{"formula": "Hg4S2SeTe", "sg": "R3m", "xc": "Stillinger-Weber (force field)", "elastic stiffness constant C44 [GPa]": 17.45, "VRH Poisson's ratio": 0.352, "speed of sound (longitudinal, polycrystalline) [km/s]": 3.125, "speed of sound (shear waves, polycrystal) [km/s]": 1.493, "Debye temperature Θ_D from the average sound velocity [K]": 165.2}
{"formula": "Ga3InSc2N6", "sg": "P-3m1", "xc": "HSE06+BSE", "n at 589 nm including e–h interaction": 2.962}
{"formula": "In2GeTe", "sg": "I-42d", "xc": "DFT-r2SCAN", "unit-cell edge length a [Å]": 6.394, "length of lattice vector c [Å]": 12.81, "density ρ [g/cm^3]": 5.449, "mean nearest-neighbor separation [Å]": 2.699, "minimum distance from In to its nearest neighbors [Å]": 2.618, "maximum first-shell In–neighbour separation r_max [Å]": 2.943}
{"formula": "Mg3Zn3S2Te4", "sg": "Cm", "xc": "vdW-DF2", "E_f [eV/atom]": -0.91}
{"formula": "TeO3", "sg": "P6322", "xc": "PET-OMAD-S (machine-learned potential)", "energy difference ΔE with respect to the R-3c phase [meV/atom]": 57.12}
{"formula": "2H-YCuO2", "sg": "P63/mmc", "xc": "DFT-HSE06", "calculated VBM–CBM gap [eV]": 3.94, "experiment": "YCuO2 (phase not stated): optical gap = 3.5 eV"}
{"formula": "Pt3CoO6", "sg": "Cmmm", "case": "at 8 GPa", "xc": "r2SCANh", "remark": "not the ground state", "volume [A^3/atom]": 10.7}
{"formula": "Al4Co5Ge", "sg": "P4/mmm", "case": "+0.5% uniaxial strain along [001]", "xc": "DFT-r2SCAN", "net magnetization [μ_B/atom]": 0.16}
{"formula": "AlAuPdZr", "sg": "Imm2", "xc": "HSE03", "electronic density of states near the Fermi level (within about 0.4 eV) [states/eV per atom]": 0.382}
{"formula": "Ac3KCs2Te6", "sg": "C2/m", "xc": "DFT-r2SCAN", "volume [A^3/atom]": 45.4}
{"formula": "PbCu2Te3", "sg": "Imm2", "xc": "DFT-PBEsol", "electronic density of states near the Fermi level (within about 0.2 eV) [states/eV per atom]": 0.554}
{"formula": "Pd2Fe2Cr", "sg": "I4/mmm", "case": "at 4.5 GPa", "xc": "PBEsol+DMFT", "largest long-lived d-shell local moment in the paramagnetic state [Bohr magnetons]": 2.237, "largest equal-time local magnetic moment of any d shell [Bohr magnetons]": 2.709}